Simulation summary

| Compound | Space group | Theory | Remark | Enthalpy of formation [eV per atom] | experiment |
|---|---|---|---|---|---|
| BaCa3O4 | Cmmm, No. 65 | PBEsol | - | -2.8 | - |
| Sr2MnCdO2Se2 | Cm, No. 8 | r2SCAN | - | -2.0 | - |
| LiZnSH | R-3m | PBEsol | - | -0.6 | - |
| HfPtZn | Cmcm | rMS-RPBEl | - | -0.9 | - |
| KIrS2 | P3m1, No. 156 | r2SCAN | - | -0.8 | - |
| Mg3Zn3S4Se2 | P4mm, No. 99 | PET-OMat-S (machine-learned potential) | - | -0.9 | - |
| Rh3Pd3Zn3InGa2 | Cmm2 | PET-OMat-S (machine-learned potential) | - | -0.5 | - |
| Zr2As2O | C2/m, No. 12 | MS0 | doubtful: it includes the strain energy of another functional's geometry | -1.7 | - |
| CdNiOS | P4/nmm, No. 129 | LDA | doubtful: it includes the strain energy of another functional's geometry | -0.6 | - |
| Ta8Al2SiGe | P422 | HSE06 | - | -0.4 | - |
| TiMoPtAl | Pmmm | r2SCAN | - | -0.7 | - |
| Cs4SSe | R-3m | PBEsol | - | -1.1 | - |
| AgAl2AsSe2 | I-4m2, No. 119 | r2SCAN+SOC | - | -0.7 | - |
| D022 tantalum trialuminide | - | r2SCAN | - | -0.4 | formation enthalpy = -95.3 kJ/mol (298 K, Knudsen effusion mass spectrometry) |
| Ba2SrCa | P4mm, No. 99 | PET-MAD-S 1.6 (machine-learned potential) | - | 0.0 | - |
| BaCa3Si8 | R32, No. 155 | r2SCAN | - | -0.4 | - |
| Rb3KNa4S4 | I4mm, No. 107 | MS0 | - | -1.2 | - |
| SrZn5 | P6/mmm, No. 191 | LDA | - | -0.1 | - |
| Cd2Sn2AsP2Sb | C2, No. 5 | PBEsol | - | 0.0 | - |
| W3Al | Pm-3n, No. 223 | TM | - | -0.1 | - |
| Zr8AgAuGa2 | P422, No. 89 | HSE06 | - | -0.3 | - |
| PbZnS2 | R-3m, No. 166 | RPA@r2SCAN | - | -0.7 | - |
| Mn5W | C2/m, No. 12 | AM05 | doubtful: it includes the strain energy of another functional's geometry | 0.1 | - |
| LiAg3I4 | I-42m | TM | doubtful: it includes the strain energy of another functional's geometry | -0.5 | - |
| Al5As2Sb3 | R3m | rMS-RPBEl | doubtful: it includes the strain energy of another functional's geometry | -0.3 | - |
| Pb5S2Te3 | C2/m, No. 12 | PBEsol | doubtful: it relaxed to a cell whose proportions differ from the given one's by over 8% | -0.4 | - |
| Ca5MgSSe5 | Cm | LDA | - | -2.0 | - |
| MgCdSSe | R3m, No. 160 | HSE06 | - | -1.1 | - |
| Rb2PdF3Br | Amm2, No. 38 | OFR2 | - | -2.0 | - |
| HgMgSe2 | Pmc21, No. 26 | PBEsol | - | -0.7 | - |
| InAl2BP4 | Amm2, No. 38 | r2SCAN | - | -0.3 | - |
| Tl2SrPb2Se4 | C2/m, No. 12 | r2SCAN | - | -0.9 | - |